Crystal  System  Functional  Remark  Result
amorphous indium zinc oxide with an atomic In:Zn ratio of 1:1  In atom (neighbours O at 2.11, 2.16, 2.19, 2.20, 2.26 and 2.37 Å; nearest metal Zn at 2.92 Å; 5.16 Å from the defect) at an O vacancy (charge +1; the missing O was bonded to 2 In and 2 Zn; nearest metals Zn at 1.9 Å, In at 2.0 Å, In at 2.1 Å, Zn at 2.3 Å and Zn at 3.1 Å)  LAK on r2SCAN geometries  a learned potential made the glass; it may ionize in a larger cell; this form is never the stable one in HSE06  net s spin on the atom (in its PAW sphere) 0.003 electrons; net p spin on the atom (in its PAW sphere) 0.001 electrons; net d spin on the atom (in its PAW sphere) 0.000 electrons
amorphous gallium zinc oxide with an atomic Ga:Zn ratio of 1:2  Ga atom (neighbours O at 1.81, 1.84 and 1.99 Å; nearest metal Zn at 2.68 Å; 1.67 Å from the defect) with the most spin in its sphere at an O vacancy holding one H (charge 0; as H on metal; the missing O was bonded to 3 Ga; nearest metals Ga at 1.7 Å, Ga at 1.9 Å, Ga at 2.1 Å, Zn at 2.6 Å and Zn at 3.4 Å)  r2SCAN meta-GGA  a learned potential made the glass; it may ionize in a larger cell; this form is never the stable one in HSE06  net s spin on the atom (in its PAW sphere) 0.109 electrons; net p spin on the atom (in its PAW sphere) 0.104 electrons; net d spin on the atom (in its PAW sphere) 0.008 electrons
amorphous In-Ga-Zn oxide (In:Ga:Zn = 3:2:1)  O atom (neighbours Ga at 1.86 Å (which has 4 O), In at 2.13 Å (4 O), In at 2.44 Å (6 O), In at 2.44 Å (6 O); 2.93 Å from the defect) at an O vacancy (charge +1; the missing O was bonded to 3 In and 1 Ga; nearest metals In at 1.9 Å, In at 2.3 Å, In at 2.5 Å, Ga at 2.8 Å and In at 3.8 Å)  LAK on r2SCAN geometries  a learned potential made the glass; it may ionize in a larger cell; this form is never the stable one in HSE06  net s spin on the atom (in its PAW sphere) 0.006 electrons; net p spin on the atom (in its PAW sphere) 0.062 electrons
low-density amorphous InGaZnO₄ (5.53 g/cm³)  Ga atom (neighbours O at 1.83, 1.87 and 1.88 Å; H at 1.66 Å; nearest metal Ga at 2.95 Å; 1.66 Å from the defect) at an O vacancy holding one H (charge 0; as H on metal; the missing O was bonded to 1 In, 1 Ga and 2 Zn; nearest metals Ga at 1.9 Å, Zn at 2.0 Å, In at 2.2 Å, Zn at 2.7 Å and Ga at 3.5 Å)  LAK on r2SCAN geometries  a learned potential made the glass; it may ionize in a larger cell; this form is never the stable one in HSE06  net s spin on the atom (in its PAW sphere) 0.006 electrons; net p spin on the atom (in its PAW sphere) 0.008 electrons; net d spin on the atom (in its PAW sphere) 0.002 electrons